DFT results

With DFT-r2SCAN, we obtain for cubic ruthenium metal [No. 225] (tensile loading in the [111] direction, uniaxial stress state) (remark: past the first instability in r2SCAN) a shortest Ru-Ru distance (among the unstrained crystal's neighbours, at the highest stress) of 2.61 Å and a longest Ru-Ru distance (among the unstrained crystal's neighbours, at the highest stress) of 3.02 Å.